{"formula": "baddeleyite-type HfO₂", "case": "Ba substituting for Hf neighboring an interstitial H atom, μ_tot(q = 0) = 1 μB, μ_tot(q = -1) = 0 μB, q = -1 in a metastable atomic configuration", "xc": "r2SCAN + one-dimensional multiphonon theory with HSE06 coupling", "remark": "one charge is never the lowest (negative U); the host also self-traps holes; from an extrapolated curve; near or past the s-wave limit, so it only shows fast capture; such values missed their lab check badly, and real capture can be far faster", "direct multiphonon capture cross-section at 300 K (hole capture at charge -1) [cm²]": 2.6e-14}
{"formula": "α-Al2O3", "sg": "R-3c", "case": "Mg on Al's site next to Mg on Al's site, charge +1, spin 3/2, about C1 symmetry, nucleus: O with 4 Al at 1.87 to 2.04 Å, 2.49 Å from the atom with the most spin", "xc": "DD-PBE0 on HSE06 geometries", "remark": "the ground state is unsure", "isotropic ¹⁷O hyperfine coupling a [MHz]": -6.88, "axial ¹⁷O hyperfine coupling b (A∥ = a + 2b) [MHz]": -8.16, "quadrupole coupling eQVzz/h of ¹⁷O [MHz]": -0.97, "net spin on the atom (in its Voronoi cell) [electrons]": 0.139}
{"formula": "aqueous-phase ligand exchange between [TaO(OH)₃(H₂O)₂] and C₅H₉NO₄ yielding [Ta(C₅H₈NO₄)(OH)₄(H₂O)] + H₂O", "case": "ligand, in any protonation state: L-glutamate", "xc": "r2SCAN-D4/SMD//B3LYP-D4 with no outer waters", "remark": "not checked against measurements, and ωB97M-V/SMD's mean absolute error on binding constants is 9.3 log units", "log10 of the equilibrium constant at 25 °C": 3.8}
{"formula": "SnF₄ (001)", "case": "reaction Sn(tfac)2* + F* + Htfac(g) → Sn(tfac)3* + HF(g) (tfac = trifluoroacetylacetonate) at a top Sn atom (originally bonded to 6 F), surface area of 1.65 nm² per cell", "xc": "r2SCAN+rVV10", "remark": "not checked against measurements; a state may be metastable; crowded by its periodic images", "reaction energy of the ligand's uptake [eV]": 0.64}